Task: estimate the r2SCAN+SOC result for v_{P}⁰ in HfV₂P [Cmcm, no. 63] (24 atoms/cell).
Answer: density of states N(E) averaged over approximately EF ± 0.4 eV 0.672 states/eV per atom

Q: What does r2SCAN+SOC give for the (001) surface of CaIrIn4 [Pmma] (14.9 Å film) (remark: doubtful: it includes the strain energy of another functional's geometry)?
A: The surface energy is 0.93 J/m2.

Task: estimate the PBEsol result for Sn_{Se}⁰ in Cu₂SnS₂Se [Cm, no. 8] (36-atom cell, chemical potentials of the pure elements).
Answer: energy of formation 0.81 eV

Task: estimate the MS0 result for Alᵢ⁰ in CaAl₂Si₂ [P6₃/mmc, no. 194] (30-atom cell, chemical potentials of the pure elements) (remark: doubtful: it includes the strain energy of another functional's geometry).
Answer: energy of formation 1.67 eV

Q: What does LDA give for a (112̄0)-oriented surface of LaAgPb [P6₃mc, no. 186] (film thickness 7.3 Å)?
A: The density of states N(E) averaged over approximately EF ± 0.2 eV is 0.547 states/eV per atom.

Task: estimate the PET-OMat-S (machine-learned potential) result for SrAg₂InGa [Imm2, no. 44].
Answer: lowest zone-center optical phonon frequency (negative if imaginary) 54.17 1/cm

Task: estimate the PBEsol result for MgCdZn₂Se₄ [Cm, no. 8].
Answer: lowest zone-center optical phonon frequency (negative if imaginary) 42.25 1/cm

Task: estimate the MS1 result for Zn_{Ag} in Ag₂CdSiS₂Se₂ [C2, no. 5] (1/8 substitution) (remark: doubtful: it includes the strain energy of another functional's geometry).
Answer: substitution energy E_sub 0.41 eV

Task: estimate the r2SCAN result for Irᵢ⁰ in Zr₂Ir [I4/mcm, no. 140] (24 atoms/cell).
Answer: density of states N(E) averaged over approximately EF ± 0.4 eV 0.887 states/eV per atom

Q: What does HISS give for a neutral Y vacancy in Y2Rh3Si [R-3m] (24-atom cell)?
A: The density of states N(E) averaged over approximately EF ± 0.4 eV is 0.363 states/eV per atom.

Q: What does r2SCAN give for Zn_{Si} in Sc₃SiTe₂ [C2/m, no. 12] (1/6 substitution)?
A: The cell parameter a is 7.030 Å, the b is 12.17 Å, the c-axis length is 7.122 Å, the average distance from the dopant site to its 6 nearest neighbors is 2.719 Å and the lattice volume change on a per-atom basis is 0.081 %.

Task: estimate the HSE06 result for In_{Sn}⁰ (site 2 of 3) in Sr₂InRh₃Sn₄ [P4̄m2, no. 115] (30 atoms/cell).
Answer: density of states N(E) averaged over approximately EF ± 0.4 eV 0.490 states/eV per atom